Within r2SCAN on HSE06 geometries, a niobium interstitial (Nb_i) in c-Si (charge +1, spin 1, about C3v symmetry, nucleus: Si with 4 Si at 2.35 to 2.36 Å, 5.95 Å from the atom with the most spin, mean of 6 alike) (remark: sensitive to the k-mesh; the isotropic part lacks core polarization) is found to have an A_iso(²⁹Si) of -4.00 MHz and an anisotropic ²⁹Si hyperfine constant b (A∥ = a + 2b) of -0.61 MHz.